optB88-vdW//rev-vdW-DF2 predicts that the elementary step Mo((CH3)3CN)2(N(CH3)2)2(ads) → Mo((CH3)3CN)2(CH3NCH2)(N(CH3)2)(ads) + H(ads) on NH-precovered Mo(321) (9.0 NH nm⁻²) (surface cell area 1.67 nm²) (remark: the same calculation in rev-vdW-DF2 missed its lab check on clean surfaces' barriers; the layer rearranges into a higher form than its reference, and a lower one may exist; the search may have missed a lower arrangement of the layer; the clean surface's value is doubtful) has a ΔΔE_TS (covered − clean, each vs. gas phase) of 2.47 eV.
RPBE//rev-vdW-DF2 predicts that the reaction Ru(CH2CHCHCH2)(PhEt)* → Ru(CH2CHCHCH2)* + PhEt* on Ru(0001) precovered with 0.6 PhEt per nm² (1.59 nm² cell, PhEt: ethylbenzene) (remark: the clean surface was searched harder than the layer; the top lies below the separated reactants or products) has a ΔΔE_TS (covered − clean, each vs. gas phase) of 0.01 eV.